Simulation summary

cubic FeGe by DFT-r2SCAN (remark: With all its spins parallel, the crystal lies 16 meV per spin above this order in r2SCAN, which is far more than in the model. So its spins don't follow the model, and none of these values can be relied on) → mean spins with what they induce (Fe) 2 μB
Na₄NiTeO₆ (P1̄, #2) by r2SCAN+U → magnetic moment 0.17 μB/atom
K₃AuH₄ (Pmmn, #59) by DFT-r2SCAN → electron density of states mass 1.0 m_e, effective density of conduction states at 300 K 2.5e+19 per cm³, distance to the next conduction band 0.27 eV, hole mass 4.2 m_e, hole density of states mass 8.9 m_e, effective density of valence states at 300 K 6.7e+20 per cm³
GaAsO4 (I41md) by DFT-HSE06 → calculated least direct gap 2.39 eV, calculated band gap with spin-orbit coupling 2.39 eV